We ran harmonic phonons in HSE06 (with PBEsol+U's Born charges) on Ba4SrFeW2O12 (space group C2/m) (element: Sr) and found that its HSE06 rms displacement of Sr along one axis at 0 K is 0.0363 angstrom and its HSE06 rms displacement of Sr along one axis at 298 K is 0.073 angstrom.